First-principles data

Formula; Theory; Remark; Result; experimental value
Ta(110) on LaInO3(100) (orthorhombic perovskite structure); r²SCAN+rVV10; this method failed its lab check; "reversible work per unit area to separate the interface into two free surfaces 3.07 J/m2; adhesion energy Wad (capped at twice the metal's surface energy) 3.07 J/m2; Young's contact angle 86 °"; -
Ta2N(10-10) on top of Na2PtO2(011); r²SCAN+rVV10; this method failed a lab check: work of separation; work per unit area to separate the interface into two free surfaces 2.11 J/m2; -
interface of BaxCa1−xZrO3 (x = 0.5) with KTaO3, (001) orientation, at the in-plane lattice constant of Ba0.5Ca0.5ZrO3; a dielectric-dependent hybrid with spin–orbit coupling; this method failed a lab check: barrier for electrons; Ec(KTaO3) - Ec(Ba0.5Ca0.5ZrO3) -1.537 eV; -
CdTe(110)–Al interface; r²SCAN; -; interfacial energy γ 0.81 J/m2; -
CdSe(000-1)–NbB2 interface; r²SCAN; -; interfacial energy γ 0.37 J/m2; -
interface of SrTiO3 with KTaO3, (001) orientation, at the in-plane lattice constant of Sr0.5Pb0.5TiO3; a dielectric-dependent hybrid with spin–orbit coupling; -; "Ev(SrTiO3) - Ev(KTaO3) 0.482 eV; calculated Eg(SrTiO3) 3.439 eV; calculated Eg(KTaO3) 3.836 eV"; -
film of La2Si2O7(011) on YScO3(100); r²SCAN+rVV10 with HSE06 band edges; -; "Ev(La2Si2O7) - Ev(YScO3) -0.11 eV; Ec(La2Si2O7) - Ec(YScO3) 0.53 eV"; -
NbP(101) on top of BaZnO2(10-10); r²SCAN+rVV10; this method failed a lab check: work of separation; work per unit area to separate the interface into two free surfaces 2.03 J/m2; -
ZrB2(11-20) on top of PbSb2O6(10-12); r²SCAN+rVV10; -; "shortest interatomic distance across the interface 1.44 Å; interface dipole potential -0.87 eV"; -
Pt2Si on Si(001), with segregated Ge; r²SCAN; -; interfacial energy γ 0.63 J/m2; -
PtCoO2(0001)/Sr3SiO(010); r²SCAN+rVV10 with HSE06 band edges; this method failed a lab check: a barrier's change between two metals on one substrate; "electron injection barrier 0.91 eV; hole injection barrier -0.22 eV"; -
film of Au2O3(010) on InGaSb2(100) [zincblende (110)]; r²SCAN+rVV10 with HSE06 band edges; -; "Ev(Au2O3) - Ev(InGaSb2) -1.33 eV; Ec(Au2O3) - Ec(InGaSb2) 1.06 eV"; -
PdGa5 on BAs(001); r²SCAN with HSE06 band edges; this method failed its lab check; "electron injection barrier 1.39 eV; hole injection barrier 0.37 eV"; -
MnIr(110)/Mg3BN3(10-10); r²SCAN+rVV10 with HSE06 band edges; this method failed a lab check: a barrier's change between two metals on one substrate; "electron injection barrier 1.09 eV; hole injection barrier 1.49 eV"; -
RuAl(111)/CaZn2P2(0001); r²SCAN+rVV10 with HSE06 band edges; this method failed a lab check: a barrier's change between two metals on one substrate; "electron injection barrier 0.63 eV; hole injection barrier 0.86 eV"; -
Si(110)–Zn interface; r²SCAN with HSE06 band edges; -; "electron injection barrier 0.61 eV; hole injection barrier 0.51 eV"; Zn on Si: Schottky barrier for electrons 0.75 eV (300 K, n-type), Schottky barrier for holes 0.5 eV (p-type)
film of CuInTe2(110) on InGaSb2(100) [zincblende (110)]; r²SCAN+rVV10 with HSE06 band edges; not checked against measurements; "Ev(CuInTe2) - Ev(InGaSb2) -0.39 eV; Ec(CuInTe2) - Ec(InGaSb2) 0.33 eV"; -
R-3c Ti2O3(0001) on P63/mmc Li3P(10-10); r²SCAN+rVV10 with HSE06 band edges; this method failed a lab check: a barrier's change between two metals on one substrate; "electron injection barrier -0.40 eV; hole injection barrier 1.69 eV"; -
interface of AlAs0.5P0.25Sb0.25 with MgS1−xSex (x = 0.4375), (110) orientation, at the in-plane lattice constant of GaAs; HSE06 with spin–orbit coupling; -; "Ev(AlAs0.5P0.25Sb0.25) - Ev(MgS0.5625Se0.4375) 2.225 eV; calculated Eg(AlAs0.5P0.25Sb0.25) 1.346 eV; calculated Eg(MgS0.5625Se0.4375) 3.889 eV"; -
interface of In0.125Al0.8125Ga0.0625As0.1875P0.8125 with In0.3125Al0.6875As0.5P0.5, (110) orientation, at the in-plane lattice constant of GaAs; HSE06 with spin–orbit coupling; -; "Ec(In0.3125Al0.6875As0.5P0.5) - Ec(In0.125Al0.8125Ga0.0625As0.1875P0.8125) 0.100 eV; Ev(In0.125Al0.8125Ga0.0625As0.1875P0.8125) - Ev(In0.3125Al0.6875As0.5P0.5) -0.249 eV; calculated Eg(In0.125Al0.8125Ga0.0625As0.1875P0.8125) 2.061 eV; calculated Eg(In0.3125Al0.6875As0.5P0.5) 1.912 eV"; -
Rb2SnCl6(100) on top of ScAlCO(01-12); r²SCAN+rVV10; -; "work per unit area to separate the interface into two free surfaces 0.18 J/m2; shortest interatomic distance across the interface 2.35 Å; interface dipole potential -0.62 eV"; -
monolayer BiOCl on In(101); r²SCAN+rVV10 with HSE06 band edges; this method failed a lab check: a barrier's change between two contacts, against spectra; hole injection barrier 3.846 eV; -
R-3m Sr3P2O8(0001) on P42/mnm TiO2(101); r²SCAN+rVV10 with HSE06 band edges; -; "Ev(Sr3P2O8) - Ev(TiO2) 1.66 eV; Ec(Sr3P2O8) - Ec(TiO2) 5.82 eV"; -
Ama2 Sr2GeSe4(100) on P42/nmc HfO2(001); r²SCAN+rVV10 with HSE06 band edges; -; "Ev(Sr2GeSe4) - Ev(HfO2) 2.55 eV; Ec(Sr2GeSe4) - Ec(HfO2) -1.13 eV"; -